First-principles data

PtZnSb (F-43m) was studied in DFT-r2SCAN, where its heat of formation equals -0.47 eV per atom.

Within OFR2, FeCoGa2 (P4/mmm) is found to have a heat of formation of -0.14 eV per atom.

Within DFT-PBEsol, Mg31Ru32GeP32 (Cm) is found to have a heat of formation of -0.65 eV per atom.

Within DFT-r2SCAN, half-Heusler TiFeSb is found to have a heat of formation of -0.35 eV per atom.